{"compound": "SrPb2F6", "space_group": "I4/mmm", "method": "r2SCAN", "atomic volume [Å3/atom]": 16.9}
{"compound": "Pb₂InCl₅", "space_group": "I4/mcm, No. 140", "method": "r²SCAN+rVV10", "formation energy from the elements [eV atom⁻¹]": -1.33}
{"compound": "SrPd₂Ga₂", "space_group": "I4/mmm, No. 139", "system": "wavelength: 633, thickness: 10", "method": "PBEsol", "b* color value (+ yellow, − blue)": 19, "chroma": 19, "α_sol (flat surface) [%]": 30, "daylight transmittance at a film thickness of 10 nm [%]": 49, "width of the spectral range with hyperbolic behavior [eV]": 0.00, "ΔR between polarizations at 633 nm [points]": 9}
{"compound": "BaAlSiH", "space_group": "P3m1, No. 156", "method": "r²SCAN+rVV10", "net spin moment [μB/atom]": 0.00}
{"compound": "lucabindiite (KAs₄O₆Cl)", "method": "rev-vdW-DF2", "crystal density [g/cm^3]": 3.65, "energy relative to competing phases [meV per atom]": -11}
{"compound": "Zn(IO₃)₂", "space_group": "P2₁, No. 4", "method": "at 1550 nm, r²SCAN carried to HSE06's gap by Miller's rule", "NLO coefficient d at 1550 nm for parallel fundamental and second-harmonic polarizations in the optimum orientation [pm/V]": 7.80, "d_powder(1550 nm) [pm/V]": 6.14, "phase-matched figure of merit d_eff²/n³ at 1550 nm [pm²/V²]": 1.16, "maximum phase-matched effective nonlinear coefficient at 1550 nm [pm/V]": 2.86}
{"compound": "Ba₃SnN", "space_group": "P6₃/mmc, No. 194", "method": "r2SCAN", "√⟨v_F²⟩ [10⁵ m/s]": 3.04}
{"compound": "CaZn₂P₂", "space_group": "P3̄m1, No. 164", "method": "HSE06+D3", "formation energy from the elements [eV atom⁻¹]": -0.84}
{"compound": "Tc2RhSi2", "space_group": "I4/mmm", "method": "anisotropic Eliashberg theory in r²SCAN", "r2SCAN superconducting critical temperature from the anisotropic Eliashberg equations [K]": 8.0}
{"compound": "PbBiOF₃", "space_group": "Pmm2, No. 25", "method": "r²SCAN+rVV10", "crystal density [g/cm^3]": 8.49, "energy relative to competing phases [meV per atom]": 111, "cohesive energy (E_coh) [eV atom⁻¹]": 4.05}
{"compound": "CaAlSi", "space_group": "P63/mmc", "method": "r2SCAN", "intermediate-to-maximum principal plasma frequency ratio": 1}
{"compound": "beta-CuI", "space_group": "P3̄m1, No. 164", "method": "r²SCAN+D4", "smallest energy separation to the next band among states near the valence band maximum [eV]": 0.00, "minimum eigenvalue of the hole effective-mass tensor [m0]": 2.00, "effective hole mass mh* along the direction of largest mass [m0]": 3.34, "vertical energy spacing from the valence band edge to the next band below [eV]": 0.00, "avg. intralayer electron eff. mass [m0]": 0.31, "experimental value": "CuI (F-43m): hole mass = 1.4 m_e (from emission band temperature shift, exciton-electron collision emission)"}